DFT results

Ag on Si's site next to interstitial H in diamond cubic Si (Fd-3m) (net spin 2 μB at charge 0 and 1 μB at charge -1) was studied in r2SCAN meta-GGA (remark: the spin is unsure; such values missed their lab check), where its emission width at 0 K (electron capture at charge 0) equals 0.05 eV and its emission width at 0 K (hole capture at charge -1) equals 0.10 eV.
Within PBE0-D3(BJ), the gas-phase reaction MoOBr3 → MoOBr2 + Br is found to have a bond dissociation enthalpy at 298 K of 268.6 kJ/mol and a reaction entropy at 298 K and 1 bar of 129 J/(mol K).
Vacancy-assisted cobalt migration in cubic HfN (Fm-3m) (N-site species + V_N pair, chemical-potential range cut off by elemental precipitation or spontaneous vacancies, stability against other compounds not imposed) was studied in optB86b-vdW on r²SCAN geometries (remark: the same calculation in r2SCAN missed its lab check; diffusion in real samples may be far faster), where its activation energy of diffusion with equilibrium vacancies (Hf-rich) equals 2.86 eV and its activation energy of diffusion with equilibrium vacancies (N-rich) equals 4.52 eV.
Within rev-vdW-DF2, splitting off of C from adsorbed CCN, leaving adsorbed CN, on Si-terminated tetragonal MoSi$_{2}$(112) (remark: this method missed its lab check) is found to have an activation barrier from the adsorbed reactant of 1.85 eV.
Within r²SCAN+rVV10 + transition-state theory with a kT/h prefactor, non-defect Zn-O bond near the interface of a-InGaZn$_{4}$O$_{7}$ covered by a-HfO$_{2}$ (0.2 Å into the amorphous HfO2 from interface 1, total charge 0, reaction: Zn-O + H2 → Zn-H + H-O) (remark: one path at one site in one model; an end point may not be fully relaxed; not checked against measurements) is found to have a log10 of the zero-point-corrected reverse rate per second (at 125 °C) of 1.5 and a log10 of the zero-point-corrected reverse rate per second (at 400 °C) of 6.4.
Cu(111): cyclo[CH(O)CHCHCHCHCHCHCH]* → cyclo[C(O)CHCHCHCHCHCHCH]* + H* was studied in rev-vdW-DF2, where its C-H distance in the transition state (breaking bond) equals 1.51 Å, its magnitude of the transition state's imaginary frequency (rigid slab) equals 880 cm-1, its net Bader charge on the adsorbate in the transition state equals -0.89 e and its zero-point correction to the forward barrier equals -0.18 eV.
the abstraction reaction SiH$_{2}$I$_{2}$ + H → SiHI$_{2}$ + H$_{2}$ in the gas phase was studied in transition-state theory with Eckart tunneling on PW6B95-D3(BJ)//ωB97X-D3(BJ), where its log10 of the rate constant in cm³ molecule⁻¹ s⁻¹ (100 °C, high-pressure limit) equals -10.6, its log10 of the rate constant in cm³ molecule⁻¹ s⁻¹ (200 °C, high-pressure limit) equals -10.5, its log10 of the rate constant in cm³ molecule⁻¹ s⁻¹ (300 °C, high-pressure limit) equals -10.3 and its log10 of the rate constant in cm³ molecule⁻¹ s⁻¹ (400 °C, high-pressure limit) equals -10.2.
A complex of the carbon vacancy and phosphorus substituting for silicon in 3C-SiC (lowest-energy configuration for each charge state) was studied in HSE06 hybrid DFT (remark: not checked against measurements), where its change in formation energy at a hydrostatic volume change of -1.5% (charge +1, Fermi level at the valence band top) equals -58 meV, its change in formation energy at a hydrostatic volume change of +1.5% (charge +1, Fermi level at the valence band top) equals 45 meV, its change in formation energy at +2% biaxial strain in the (001) plane in the most favourable orientation (charge +1, Fermi level at the valence band top) equals 169 meV, its change in formation energy at -1% strain under uniaxial stress along [110] in the most favourable orientation (charge +1, Fermi level at the valence band top) equals -51 meV and its change in formation energy at +1% strain under uniaxial stress along [110] in the most favourable orientation (charge +1, Fermi level at the valence band top) equals -31 meV.
substitutional S on the Co site at the CSL interface of B20-type CoSi(001) against O-terminated α-quartz SiO$_{2}$(0001) (one solute per 1.54 nm² of interface, lattice-matched at 8:7 surface cells with a 0° twist, mismatch strain of 2.9% and 1.8% taken up by SiO$_{2}$) was studied in r2SCAN meta-GGA (remark: not checked against measurements; an idealized interface, with no sites tried inside the SiO2; the partner has distorted; the host has moments that may be an artifact; the interface was relaxed in a higher electronic state; a lower, rearranged form isn't counted; the conductor would break within itself first; the fracture surfaces are metastable; the bare oxygen-rich face may have a lower form), where its free-surface segregation energy from a substitutional site in bulk CoSi (negative if bound) (solute on the CoSi fracture surface) equals -7.40 eV.
Within HSE06 hybrid DFT, Ga-doped, O-deficient tetragonal Hf$_{0.75}$Zr$_{0.25}$O$_{2}$ (P42/nmc) with Ga on 6.25% of cation sites and compensating vacancies on 1.56% of O sites (zero stress, one Hf$_{23}$Zr$_{7}$Ga$_{2}$O$_{63}$ special quasirandom structure (SQS)) (remark: the same calculation in r2SCAN+rVV10 missed its lab check; the tetragonal cell is distorted, and is tetragonal only on average; the cell is held, and may deform if free; functionals disagree widely) is found to have a mean static permittivity (at fixed strain) of 28.2, a lowest principal static permittivity (at fixed strain) of 19.1, a middle principal static permittivity (at fixed strain) of 29.0 and a highest principal static permittivity (at fixed strain) of 36.3.
The reaction O-H* + Hf(NMe2)4 → O-Hf(NMe2)3* + HNMe2 (Hf(NMe2)4 = tetrakis(dimethylamido)hafnium) at a full inhibitor layer of tris(dimethylamino)(methyl)silane (bound by SiMe(NMe2)3 + H* → SiC5H15N2* + C2H7N; 1.4 per nm²), less one molecule per cell, on a-SiO$_{2}$ slab with 4.1 surface OH per nm² (A = 1.45 nm² per cell) was studied in r²SCAN+rVV10 (remark: not checked against measurements; one patch of a glass that a learned potential made; other bonds change too; the slab has a lower form), where its reaction energy (from the separated reactants to the adsorbed products) equals -3.06 eV and its reaction energy (from the separated reactants to the separated products) equals -2.29 eV.
H$_{3}$PO$_{4}$-assisted hydrolysis of the Si–N bond in the SiCN cluster model Si(CH$_{3}$)(OH)$_{2}$-NHSiH$_{3}$ in aqueous solution (extra explicit waters: 3, etchant: 1 M, mechanism: associative) was studied in ωB97M-V/SMD//B3LYP-D4 (remark: this method missed its lab check), where its Gibbs energy of the reactant complex relative to the separated reactants (25 °C) equals 16.5 kJ/mol, its Gibbs energy of the first transition state relative to the separated reactants (Si-O forms, 25 °C) equals 44.4 kJ/mol, its Gibbs energy of the intermediate relative to the separated reactants (adduct, 25 °C) equals 35.5 kJ/mol, its Gibbs energy of the second transition state relative to the separated reactants (Si-N breaks and H transfer, 25 °C) equals 36.4 kJ/mol and its Gibbs energy of the product complex relative to the separated reactants (25 °C) equals -17.5 kJ/mol.
Within r²SCAN+rVV10, the reaction Si-F + H2 → Si-H + HF of one molecule with one Si-F bond in fluorosilicate glass (SiOF) with 7% F (modelled as Si36F8O68) (at one 1.58 Å bond picked as typical, with the attacked Si bonded to F at 1.58, O at 1.61, O at 1.61 and O at 1.61 Å, and the leaving F to 1 Si) (remark: this method missed its lab check on reaction energies; the glass is a bond-switching model) is found to have a free energy of reaction (each gas at 1 bar, with the by-product removed to the gas, 25 °C) of 1.50 eV, a free energy of reaction (each gas at 1 bar, with the by-product removed to the gas, 400 °C) of 1.42 eV and a free energy of reaction (each gas at 1 bar, with the by-product removed to the gas, 900 °C) of 1.34 eV.
A Hf atom (bonded to 6 O at 2.04 to 2.30 Å and 1 H at 2.07 Å; bonded to the added H; 1.4 Å into the monoclinic HfO2 from the interface) at an O vacancy with added 2 H (charge +2; 0.9 Å into the monoclinic HfO2 from the interface) in a stack of (001)-oriented monoclinic HfO$_{2}$ on amorphous SiO$_{2}$ was studied in HSE06 hybrid DFT (remark: one small model of the interface), where its intrinsic-atomic-orbital (IAO) charge of Hf (ground state) equals 1.59 e.
the gas-phase dissociative ionization e⁻ + EtOH → OEt⁺ (rearranged) + H + 2 e⁻ (parent molecule: ethanol) was studied in r²SCAN-D4//ωB97X-D3(BJ), where its thermochemical threshold energy at 0 K equals 10.56 eV.
Within TASK on r²SCAN geometries, GaN (P63mc) with Cd on 1.39% of the Ga sites (6.1×10²⁰ cm⁻³) (periodic array of neutral dopants, at the undoped r2SCAN lattice, no spin-orbit coupling) (remark: not checked against measurements; its carriers are neither clearly free nor bound) is found to have a shift of the conduction band edge on doping (aligned at the host's cores) of 0.020 eV, a spectral weight kept by the conduction band edge of 100 %, a share of the conduction band edge on Cd of 0.7 % and a spin splitting of the conduction band edge (minority minus majority) of 0.005 eV.